DFT results

compound	symmetry	system	functional	remark	result
monoclinic KLi2RbTe4Zr	P2	-	PET-OMAD-S (machine-learned potential)	-	Hill-averaged shear modulus G_H 7.53 GPa; Young's modulus E in the Hill approximation 19.27 GPa; maximum zone-centre vibrational frequency of the computational cell 371.9 1/cm; polycrystalline Poisson's ratio ν (Hill average) 0.280; polycrystalline longitudinal sound velocity 2.475 km/s; polycrystalline shear wave velocity 1.367 km/s
hexagonal HfSe2Te2W	P-6m2	fixed VWSe2Te2 cell	DFT-PBEsol	-	DOS near E_F (about ±0.2 eV) 0.668 states/eV per atom
tetragonal Na2S4SiZn	I-4	-	DFT-PBEsol	-	single-crystal elastic constant C33 31.03 GPa; single-crystal elastic constant C44 22.45 GPa; polycrystalline Poisson's ratio ν (Hill average) 0.383; polycrystalline longitudinal sound velocity 4.357 km/s; polycrystalline shear wave velocity 1.898 km/s; elastic-constant Debye temperature T_D 228.7 K
rhombohedral Au3KNa2PSb	R3m	-	revPBE0	-	computed band gap E_g 1.6 eV
monoclinic ordered Cs0.5Na0.5InBr2	P2/m	-	DFT-PBEsol	without LO-TO splitting	maximum zone-center phonon frequency (no LO-TO splitting) 114 1/cm
orthorhombic Ag2BaCdZn	F222	-	SevenNet-l3i5 (machine-learned potential)	-	bulk modulus B_0 41 GPa
TaTi3C2N2	P4/mmm	on the lattice of HfTi3C2N2	DFT (r2SCAN)	-	DOS near E_F (about ±0.2 eV) 0.363 states/eV per atom
Cu4Zr2Se3S3	Cm	-	MN15	-	computed band gap E_g 2.7 eV
rhombohedral B2O6PbSn	R-3	+1% uniaxial strain parallel to [0001]	r2SCAN0+SOC	-	computed lowest direct bandgap 6.333 eV
orthorhombic ordered Sr0.5Ca0.5O	Pnma	-	DFT (LDA)	-	CBM effective mass 0.40 m_e
Sr2MgZn	P4/mmm	+2.25% shear strain between [100] and [001]	DFT-PBEsol	-	lowest optical phonon frequency at Γ (imaginary shown as negative) 79.49 1/cm
tetragonal Ca2CdIn	P4/mmm	-	DFT (r2SCAN)	-	calculated density 4.560 g/cm³; mean NN distance 3.308 angstrom; lattice parameter a 3.720 angstrom; unit-cell edge length c 8.088 angstrom; average distance from the Cd site to its 8 nearest neighbors 3.297 angstrom